DFT results

| crystal | case | functional | remark | energy change on moving the solute from a substitutional site in bulk WSi$_{2}$ to the segregation site [eV] |
|---|---|---|---|---|
| P_Si at the (211) twin boundary in C11b WSi$_{2}$ | Si substitutional site, 2.5 Å off the boundary plane, 1 solute/0.85 nm² | DFT-r2SCAN | not checked against measurements | -0.19 |
| W substituting for Si at the coincidence interface of tetragonal WSi$_{2}$(110) with Ta-terminated WC-type TaN(0001) | substituting on the most compressed Si site, one antisite atom per 0.71 nm², matched at 4:9 surface cells, rotated by 0.2°, TaN strained by 3.1% and 2.3% | DFT-r2SCAN | not checked against measurements; an idealized interface, with no sites tried inside the TaN | -0.43 |
| W-site S at the commensurate tetragonal WSi$_{2}$(110)/TiN(111) heterointerface, N-terminated on the TiN side | solute on an W site, 0.5 Å from the interface, 0.71 nm²/solute, 4:9 matched surface cells, rotated 0.2°, TiN strained by 1.2%/0.4% | DFT-r2SCAN | not checked against measurements; an idealized interface, with no sites tried inside the TiN | -3.66 |
| W substituting for Si at the coincidence interface of tetragonal WSi2(110) with Si-terminated 3C-SiC(111) | substituting on the most compressed Si site, one antisite atom per 0.71 nm², matched at 4:9 surface cells, rotated by 0.2°, SiC strained by -1.7% and -2.5% | DFT-r2SCAN | not checked against measurements; an idealized interface, with no sites tried inside the SiC | -1.12 |